Simulation summary

gallium(III) phosphide, vacancy-O pair (V_Ga–O_P), net charge 0, S = 1 spin state, roughly trigonal (C_3v) by PBEsol on HSE06 geometries -> N↑ − N↓ summed over all Ga atoms 0.24 electrons, N↑ − N↓ summed over all O atoms 0.00 electrons, N↑ − N↓ summed over all P atoms 1.76 electrons
HfZrO4 [Pc], Ga on Hf's site next to N on O's site, polar orthorhombic phase, Hf and Zr in alternate (001) planes, charge +3, spin 1/2, on the O site with 1 Hf and 2 Zr at a mean 2.11 Å, about C1 symmetry by PBEsol on HSE06 geometries -> N↑ − N↓ summed over all Ga atoms 0.03 electrons, N↑ − N↓ summed over all Hf atoms 0.01 electrons, N↑ − N↓ summed over all N atoms 0.48 electrons, N↑ − N↓ summed over all O atoms 0.46 electrons, N↑ − N↓ summed over all Zr atoms 0.03 electrons
monoclinic gallia, Pd-on-Ga substitution, defect charge 0, S = 1/2, Ga position (6 × O, d_avg = 2.00 Å), ~C1 point symmetry by HSE06 -> N↑ − N↓ summed over all Ga atoms 0.01 electrons, N↑ − N↓ summed over all O atoms 0.36 electrons, N↑ − N↓ summed over all Pd atoms 0.63 electrons
zinc-blende InP [F-43m], Ga on P's site, charge 0, spin 1, about C3v symmetry by DD-PBE0 on HSE06 geometries (remark: the ground state is unsure) -> N↑ − N↓ summed over all Ga atoms 0.59 electrons, N↑ − N↓ summed over all In atoms 0.63 electrons, N↑ − N↓ summed over all P atoms 0.79 electrons
elemental silicon, Pt-Ga pair (Pt_Si–Ga_Si), spin-1/2 center with charge 0, near-Cs symmetry by HSE06 -> N↑ − N↓ summed over all Ga atoms 0.02 electrons, N↑ − N↓ summed over all Pt atoms 0.21 electrons, N↑ − N↓ summed over all Si atoms 0.77 electrons
gallium(III) nitride, Mn-In pair (Mn_Ga–In_Ga), net charge 0, S = 2 spin state, roughly Cs-symmetric by DD-PBE0 on HSE06 geometries -> N↑ − N↓ summed over all Ga atoms 0.11 electrons, N↑ − N↓ summed over all In atoms 0.00 electrons, N↑ − N↓ summed over all Mn atoms 3.74 electrons, N↑ − N↓ summed over all N atoms 0.15 electrons
monoclinic ZrO2 [P21/c], Ga on Zr's site next to a vacancy of O, charge 0, spin 1/2, on the O site with 3 Zr at a mean 2.09 Å, about C1 symmetry by HSE06 (remark: this charge is never the stable one) -> N↑ − N↓ summed over all Ga atoms 0.11 electrons, N↑ − N↓ summed over all O atoms 0.33 electrons, N↑ − N↓ summed over all Zr atoms 0.56 electrons